Computed values

Gold replacing copper (Au_{Cu}) in CuO (P4₂/mmc) (1 in every 16 substituted) was studied in r2SCAN meta-GGA, where its density of states within about 0.4 eV of the Fermi level equals 0.556 states/eV per atom.
Rhodium replacing silicon (Rh_{Si}) (6-fold site) in Pt₂Si₃ (P6₃/mmc) (x_Rh = 16.7%) was studied in HSE06 hybrid DFT, where its density of states within about 0.4 eV of the Fermi level equals 0.301 states/eV per atom.
Within HSE06 hybrid DFT, a neutral Pd vacancy in Bi2Pd (Fm-3m) (24-atom cell) is found to have a density of states within about 0.4 eV of the Fermi level of 0.351 states/eV per atom.
VB (P2₁/m) was studied in MS-PBEl, where its density of states within about 0.4 eV of the Fermi level equals 0.308 states/eV per atom.
Aluminum replacing gallium (Al_{Ga}) (next to 4 Cu, 9 Ga and 1 Sc) in ScCu₅Ga₇ (Cm) (1 in every 14 substituted) was studied in r2SCAN meta-GGA, where its density of states within about 0.4 eV of the Fermi level equals 0.248 states/eV per atom.
A neutral vacant carbon site (Va_{C}) (next to 3 Ta and 3 Ti) in Ta₃WTi₂C₆ (P-1) (supercell of 24 atoms) was studied in HSE06 hybrid DFT, where its density of states within about 0.4 eV of the Fermi level equals 0.268 states/eV per atom.
Within BEEF-vdW, neutral platinum on the tin site (Pt_{Sn}) in CoPt₉Sn₂ (P4/mmm) (supercell of 24 atoms) (remark: not the ground state) is found to have a density of states within about 0.4 eV of the Fermi level of 0.982 states/eV per atom, a spin polarisation near the Fermi level of -16.19 % and a largest spin moment on one atom of 2.150 μB.
Within DFT (PBEsol), hafnium replacing titanium (Hf_{Ti}) (site 1 of 3) in Li₃Ti₄O₈ (C2/m) (x_Hf = 12.5%) is found to have a density of states within about 0.4 eV of the Fermi level of 0.255 states/eV per atom.